Calculated properties

Compound  Symmetry  Method  Result
La$_5$Ag$_2$Au  I4/mcm, tetragonal  r2SCAN  volume 30.5 Å³ per atom
CsTlGeSeS$_2$  C2/m, monoclinic  r2SCAN+rVV10  electrons per atom (filled shells, Cs 5p) 6.0; band centre from the valence band top (filled shells, Cs 5p) -7.85 eV; electrons per atom (filled shells, Tl 6s) 1.9; band centre from the valence band top (filled shells, Tl 6s) -3.94 eV; electrons per atom (filled shells, Tl 6p) 1.0; electrons per atom (filled shells, Ge 4s) 1.2
Ba2TiS4  I4/mmm  r2SCAN + SOC  valence spin splitting 0.00 meV; valence spin splitting coefficient α 0.00 eV Å; conduction spin splitting 0.00 meV; conduction spin splitting coefficient α 0.00 eV Å
SnSb$_2$O$_3$Br$_2$  P2$_1$/m, monoclinic  r2SCAN+rVV10  mean Bader charge (Sn) 1.33 e; mean Bader charge (Sb) 1.89 e; mean Bader charge (O) -1.29 e; mean Bader charge (Br) -0.62 e
LaMg$_2$Pd$_4$Zn  R$\bar{3}$m, rhombohedral  r2SCAN  electrons per atom (filled shells, La 5d) 2.1; band centre from the Fermi level (filled shells, La 5d) -2.00 eV; electrons per atom (filled shells, La 4f) 0.2; band centre from the Fermi level (filled shells, La 4f) -1.93 eV; electrons per atom (filled shells, Pd 4d) 9.5; band centre from the Fermi level (filled shells, Pd 4d) -3.17 eV
ZrPO4  Cm  r2SCAN  mean Bader charge (Zr) 2.73 e; mean Bader charge (P) 3.14 e; mean Bader charge (O) -1.47 e
La3AuSi3  Imm2  r2SCAN  states at Fermi level with spin-orbit coupling 0.50 per eV per atom
HfCoIrGa  F$\bar{4}$3m, cubic  r2SCAN  unscreened plasma energy of free electrons 3.48 eV; lowest plasmon 16.33 eV; sunlight absorbed by an opaque piece 54 %; daylight through a 10 nm film 30 %; mean interband ε2 from 800 to 2500 nm 19